First-principles data

| Formula | Space group | Method | Remark | Highest-frequency Γ mode without LO–TO splitting [cm-1] |
|---|---|---|---|---|
| ordered Ca2Cu2Te0.5S0.5Se2 | P-1, No. 2 | MACE-MPA-0 (machine-learned potential) | without LO-TO splitting | 273 |
| TiCr5Al2 | P-4m2, No. 115 | PET-OMat-S (machine-learned potential) | without LO-TO splitting | 397 |